Q: What does PBEsol (partly with r2SCAN force constants) + T-matrix and Boltzmann transport give for Pb on the Si site (PbSi) in 4H-SiC (4H polytype, Si(h) site, q = 0, defect concentration 1×10²⁰ cm⁻³) (remark: the same calculation in r2SCAN missed its lab check; from a small supercell, whose images affect the defect strongly)?
A: The average inverse phonon lifetime due to defects at 2 THz is 9.0 ns⁻¹, the average inverse phonon lifetime due to defects at 3 THz is 560 ns⁻¹, the average inverse phonon lifetime due to defects at 4 THz is 240 ns⁻¹, the average inverse phonon lifetime due to defects at 6 THz is 62 ns⁻¹, the average inverse phonon lifetime due to defects at 8 THz is 65 ns⁻¹ and the average inverse phonon lifetime due to defects at 12 THz is 70 ns⁻¹.

Task: estimate the PBEsol (partly with r2SCAN force constants) + T-matrix and Boltzmann transport result for Zr on the In site (ZrIn) in zinc-blende InP [F4̄3m] (charge state +1, free-carrier scattering neglected, defect concentration 1 × 10²⁰ cm⁻³) (remark: the same calculation in r2SCAN missed its lab check on dopants that give free carriers; the defect's scattering is probably a little low).
Answer: average inverse phonon lifetime due to defects at 0.5 THz 0.12 ns⁻¹, average inverse phonon lifetime due to defects at 1 THz 3.3 ns⁻¹, average inverse phonon lifetime due to defects at 1.5 THz 35 ns⁻¹, average inverse phonon lifetime due to defects at 2 THz 51 ns⁻¹ and average inverse phonon lifetime due to defects at 3 THz 4.3 ns⁻¹

Q: What does PBEsol (partly with r2SCAN force constants) + T-matrix and Boltzmann transport give for C on the Ga site (CGa) in zinc-blende GaP [F4̄3m] (charge state -1, off-center C, free-carrier scattering neglected, defect concentration 1×10²⁰ cm⁻³) (remark: the same calculation in r2SCAN missed its lab check on dopants that give free carriers; the defect's scattering is probably a little low; from a small supercell, whose images affect the defect strongly)?
A: The average inverse phonon lifetime due to defects at 0.5 THz is 0.031 ns⁻¹, the average inverse phonon lifetime due to defects at 1 THz is 0.61 ns⁻¹, the average inverse phonon lifetime due to defects at 1.5 THz is 4.9 ns⁻¹, the average inverse phonon lifetime due to defects at 2 THz is 38 ns⁻¹ and the average inverse phonon lifetime due to defects at 3 THz is 72 ns⁻¹.

Q: What does HSE06 (partly with r2SCAN force constants) + T-matrix and Boltzmann transport give for interstitial Al (Alᵢ) in C [Fd3̄m] (charge state -1, free-carrier scattering neglected, defect concentration 1 × 10²⁰ cm⁻³) (remark: the same calculation in r2SCAN missed its lab check on dopants that give free carriers; from a small supercell, whose images affect the defect strongly)?
A: The average inverse phonon lifetime due to defects at 4 THz is 1.0 ns⁻¹, the average inverse phonon lifetime due to defects at 6 THz is 6.9 ns⁻¹, the average inverse phonon lifetime due to defects at 8 THz is 40 ns⁻¹, the average inverse phonon lifetime due to defects at 12 THz is 320 ns⁻¹, the average inverse phonon lifetime due to defects at 16 THz is 250 ns⁻¹ and the average inverse phonon lifetime due to defects at 24 THz is 220 ns⁻¹.

Task: estimate the HSE06 (partly with r2SCAN force constants) + T-matrix and Boltzmann transport result for Si on Al's site in wurtzite AlN [P63mc] (charge +1, no free-carrier scattering, 1e20 defects/cm³) (remark: the same calculation in r2SCAN missed its lab check on dopants that give free carriers; the defect's scattering is probably a little low).
Answer: average inverse phonon lifetime due to defects at 2 THz 0.023 ns⁻¹, average inverse phonon lifetime due to defects at 3 THz 0.14 ns⁻¹, average inverse phonon lifetime due to defects at 4 THz 0.50 ns⁻¹, average inverse phonon lifetime due to defects at 6 THz 3.7 ns⁻¹, average inverse phonon lifetime due to defects at 8 THz 22 ns⁻¹ and average inverse phonon lifetime due to defects at 12 THz 21 ns⁻¹

Task: estimate the HSE06 (partly with r2SCAN force constants) + T-matrix and Boltzmann transport result for Si on the Ga site (SiGa) in beta-Ga₂O₃ (tetrahedrally coordinated Ga site, charge state +1, free-carrier scattering neglected, defect concentration 1 × 10²⁰ cm⁻³) (remark: the same calculation in r2SCAN missed its lab check on dopants that give free carriers; the defect's scattering is probably a little low; the longest shear waves are probably too slow).
Answer: average inverse phonon lifetime due to defects at 1 THz 0.24 ns⁻¹

Q: What does HSE06 (partly with r2SCAN force constants) + T-matrix and Boltzmann transport give for interstitial N in diamond cubic Si [Fd-3m] (charge +1, no free-carrier scattering, 1e20 defects/cm³) (remark: the same calculation in r2SCAN missed its lab check on dopants that give free carriers; from a small supercell, whose images affect the defect strongly)?
A: The average inverse phonon lifetime due to defects at 1 THz is 0.46 ns⁻¹, the average inverse phonon lifetime due to defects at 1.5 THz is 3.7 ns⁻¹, the average inverse phonon lifetime due to defects at 2 THz is 36 ns⁻¹, the average inverse phonon lifetime due to defects at 3 THz is 64 ns⁻¹, the average inverse phonon lifetime due to defects at 4 THz is 100 ns⁻¹ and the average inverse phonon lifetime due to defects at 6 THz is 86 ns⁻¹.

Q: What does PBEsol (partly with r2SCAN force constants) + T-matrix and Boltzmann transport give for In on B's site in cubic BAs [F-43m] (neutral, 1e20 defects/cm³) (remark: the same calculation in r2SCAN missed its lab check; from a small supercell, whose images affect the defect strongly)?
A: The average inverse phonon lifetime due to defects at 1.5 THz is 1.3 ns⁻¹, the average inverse phonon lifetime due to defects at 2 THz is 10 ns⁻¹, the average inverse phonon lifetime due to defects at 3 THz is 140 ns⁻¹, the average inverse phonon lifetime due to defects at 4 THz is 71 ns⁻¹, the average inverse phonon lifetime due to defects at 6 THz is 61 ns⁻¹ and the average inverse phonon lifetime due to defects at 8 THz is 44 ns⁻¹.